DFT results

| compound | system | theory | remark | result |
|---|---|---|---|---|
| α-cristobalite SiO2(101) surface with 4.9 single silanol groups per nm² | O atom (in Cl3H2HfO3Ti; bonded to Ti and Hf) of the adsorbed product of the step Hf-O-H* + TiCl4 → Hf-O-TiCl3* + HCl (earlier: HfCl4 binds at O-H and loses Cl as HCl, then H2O replaces the grafted group's Cl with OH, releasing HCl (three times)), coverage 0.61 per nm² | PBEsol ΔSCF on r2SCAN+rVV10 geometries | its lab check passed, but had no case like this; the product may have lower forms | O 1s core-electron binding energy (CEBE) from the adsorbate-free substrate's vacuum level on a scale anchored to one measured line 536.64 eV; binding energy offset of the oxygen 1s photoemission peak from the substrate's own peak -1.31 eV |
| O-precovered Ru(0001) (0.25 ML, hcp sites, 2×2) | surface O atom (bonded to 3 Ru, and to Mo of the adsorbate; 0.3 Å above the adsorbate-free surface's top heavy atom) beside intact adsorbed MoO2Cl2, coverage 0.99 per nm² | PBEsol ΔSCF on r2SCAN+rVV10 geometries | its lab check passed, but had no case like this; at best metastable, as a reacted form is lower | binding energy Eb of the oxygen 1s level with respect to the Fermi energy after calibration to one experimental line 530.84 eV |
| hydroxylated monoclinic HfO2(-111), with 2.3 terminal OH and 2.3 bridging OH per nm² | surface O atom (bonded to Hf, and to Hf of the adsorbate; accepting an H bond from O; level with the adsorbate-free surface's top heavy atom) beside the adsorbed product of the step O-Hf(NMe2)3* → O-Hf(NMe2)(NMeCH2)* + HNMe2 (earlier: Hf(NMe2)4 binds at O-H and loses NMe2 as HNMe2), coverage 0.76 per nm² | r2SCAN ΔSCF on r2SCAN+rVV10 geometries | its lab check passed, but had no case like this; the product may have lower forms | O 1s core-electron binding energy (CEBE) from the adsorbate-free substrate's vacuum level on a scale anchored to one measured line 534.99 eV; binding energy offset of the oxygen 1s photoemission peak from the substrate's own peak -0.21 eV; initial-state O 1s chemical shift referenced to the substrate signal -0.27 eV; final-state (screening) contribution to the O 1s binding energy shift from the substrate line 0.06 eV |
| MgO(100) (clean surface) | O atom (bonded to 2 H, and to Mg of the surface; donating an H bond to O) of intact adsorbed H2O, coverage 0.71 per nm² | PBEsol ΔSCF on r2SCAN+rVV10 geometries | - | O 1s core-electron binding energy (CEBE) from the adsorbate-free substrate's vacuum level on a scale anchored to one measured line 537.83 eV; binding energy offset of the oxygen 1s photoemission peak from the substrate's own peak 3.79 eV |
| (0001)-oriented α-Al2O3 with its surface hydroxylated to 15.3 bridging OH per nm² | surface O atom (bonded to 2 H and 2 Al; donating an H bond to I, donating 2 H bonds to O; level with the adsorbate-free surface's top heavy atom) beside reacted HI (split into I (with no bond to the surface) and H (on O)), coverage 0.73 per nm² | r2SCAN ΔSCF on r2SCAN+rVV10 geometries | its lab check passed, but had no case like this; other products may be lower | O 1s core-electron binding energy (CEBE) from the adsorbate-free substrate's vacuum level on a scale anchored to one measured line 537.52 eV; binding energy offset of the oxygen 1s photoemission peak from the substrate's own peak 3.28 eV; initial-state O 1s chemical shift referenced to the substrate signal 2.71 eV; final-state (screening) contribution to the O 1s binding energy shift from the substrate line 0.57 eV |
| Si(100)-(2×1), with one OH and one H on each dimer, and every OH on the same side of the row | surface O atom (bonded to H and Si, and to Mg of the adsorbate; donating an H bond to O; level with the adsorbate-free surface's top heavy atom) beside intact adsorbed MgCp2, coverage 0.85 per nm² | r2SCAN ΔSCF on r2SCAN+rVV10 geometries | its lab check passed, but had no case like this | O 1s core-electron binding energy (CEBE) from the adsorbate-free substrate's vacuum level on a scale anchored to one measured line 536.70 eV |
| TiN(001)/monoclinic HfO2(010)/TiN(001) capacitor with excess oxygen (3.7 atoms/nm²) | added O atom (bonded to 2 Hf at 2.03 to 2.17 Å and 2 Ti at 2.07 to 2.51 Å; 2.0 Å into the monoclinic HfO2(010) from the electrode's outer plane) at interstitial O (2.0 Å into the monoclinic HfO2(010) from the electrode's outer plane) in a stack | LAK ΔSCF on r2SCAN geometries | atoms' shifts narrowly missed their lab check; one small model of the interface; includes a wider rearrangement of the stack; the oxide's binding energies are probably too high | binding energy of the oxygen 1s core level from the Fermi energy, calibrated using one experimental line 530.14 eV |
| WO3(001) (monoclinic, clean surface) | surface O atom (bonded to W; level with the surface's top heavy atom; one of 4 alike) | HSE06 ΔSCF on r2SCAN+rVV10 geometries | its lab check passed, but had no case like this | O 1s BE (vs. E_vac, one-point calibration to experiment) 537.11 eV; binding energy offset of the oxygen 1s photoemission peak from the substrate's own peak 0.13 eV |